First-principles data

Compound & Space group & Case & Theory & Remark & Result \\
\hline
HfWO$_4$ & Cmmm, orthorhombic & - & GGA-PBEsol & - & heat of formation -2.57 eV/atom \\
SiC & I4/mmm & under +2% of biaxial strain in the (001) plane & GGA-PBEsol & doubtful & density of electronic states g(E) within roughly 0.4 eV on either side of the Fermi level 0.136 states/eV per atom \\
(11$\bar{2}$0)-oriented GaAl$_2$P$_3$ surface & P3m1, trigonal & slab thickness = 7.7 Å & revPBE & - & ionization energy 5.49 eV \\
LiMoN$_2$ & Cm, monoclinic & Ru$_\text{Mo}$ defect, 11.1% Ru-doped, at a (10$\bar{1}$0) biaxial strain of +2% (ordered structure's axes) & AM05 & doubtful & density of electronic states g(E) within roughly 0.4 eV on either side of the Fermi level 0.390 states/eV per atom \\